DFT results

compound, space group, expt., theory, result
Ti6VIr5, Cmmm, -, r2SCAN meta-GGA, incompressibility 230 GPa
Ca3ZnO4, R-3c, -, Boltzmann equation in r²SCAN, "wave-like tunneling fraction of the lattice thermal conductivity at room temperature from the Boltzmann transport equation with r2SCAN 41.31 %; ratio of κL in the most conductive direction to that in the least conductive at room temperature (Boltzmann transport, r²SCAN) 1.33; lowest directional κL at room temperature (r2SCAN) 1.76 W/(m K); average relative linewidth ⟨Γ/ω⟩ at room temperature from the r2SCAN phonon Boltzmann equation 6.47 %; orientation-averaged phonon thermal conductivity at room temperature from r²SCAN Boltzmann transport calculations 1.96 W/(m K)"
Mn3Fe4(PO4)6, P-1, -, r²SCAN+U, crystallographic density Dx 3.77 g cm⁻³
Cu2GaAlSe4, I-4, -, HSE06 hybrid DFT, "maximum phonon frequency ω_max at Γ (HSE06, no NAC) 353 cm^-1; HSE06 integrated intensity of the strongest infrared band 605 km/mol per formula unit; total IR intensity per unit volume (HSE06) 8.99 km/mol per Å³; HSE06-calculated ratio of the strongest infrared line's strength to the summed strength of all lines 38 %; position of the strongest IR peak (HSE06) 353 cm^-1"
Cu2ZnGeSe2S2, Pmn21, -, r2SCAN meta-GGA, net spin moment 0.00 μB/atom
defect chalcopyrite ZnGa2Te4, -, -, HSE06 hybrid DFT, HSE06 lattice thermal conductivity along the most conductive direction at room temperature 5.99 W/(m K)
Sr3Sn5O12, Ia-3d, -, HSE06 hybrid DFT, calculated bandgap 0.00 eV
Ba2In2Se5, Pbca, -, r²SCAN+rVV10, crystallographic density Dx 5.40 g cm⁻³; E_hull (compound itself excluded from the hull) -13 meV per atom; atomization energy per atom 4.10 eV/atom
YThAs2, R-3m, -, r²SCAN+rVV10, ΔEf -1.72 eV/atom
Ti2Ni3Si, P6_3/mmc, -, r2SCAN meta-GGA, crystallographic density Dx 6.71 g cm⁻³; E_hull (compound itself excluded from the hull) 19 meV per atom; atomization energy per atom 5.30 eV/atom; density of states at the Fermi energy 0.86 per eV per atom
Y2AlSi2, Immm, -, r2SCAN meta-GGA, crystallographic density Dx 4.26 g cm⁻³; E_hull (compound itself excluded from the hull) -6 meV per atom; atomization energy per atom 5.01 eV/atom; density of states at the Fermi energy 0.46 per eV per atom
wurtzite LiCl, -, "LiCl (Fm-3m): cohesive energy = 165.2 kcal/mol; LiCl (rock salt, Fm-3m): density = 2.068 g/cm³ (295 K, X-ray density)", r²SCAN+rVV10, crystallographic density Dx 1.75 g cm⁻³; E_hull (compound itself excluded from the hull) 19 meV per atom; atomization energy per atom 3.57 eV/atom
Fe2GeSi, P4/mmm, "FeSi0.5Ge0.5 (alloy, cubic FeSi type, P213): saturation moment per atom = 0.1 μB (polycrystal, 5 K, spontaneous moment, SQUID magnetometry)", r²SCAN+rVV10, net spin moment 0.00 μB/atom
MgSn, P4/mmm, -, r2SCAN meta-GGA, mean atomic volume 23.5 A^3/atom
orthorhombic perovskite TmRhO3, -, -, r²SCAN+rVV10, shear modulus 82 GPa; Young's modulus 218 GPa
Ag2GaBS4, I-4, -, r²SCAN+rVV10, "κph,a (300 K, r2SCAN BTE) 1.01 W/(m K); component of the lattice thermal conductivity tensor along b at room temperature (DFT-r2SCAN, BTE) 1.01 W/(m K); κL,c(300 K) from DFT (r2SCAN) + phonon BTE 0.72 W/(m K); phonon mean free path at 50% cumulative lattice thermal conductivity at room temperature (BTE, r2SCAN) 5.2 nm; average lattice thermal conductivity κL at room temperature without isotope scattering (Boltzmann transport equation, r2SCAN) 0.92 W/(m K); four-phonon scattering rate of heat-carrying phonons normalized to their total rate at room temperature (Boltzmann equation, r2SCAN functional) 26.6 %"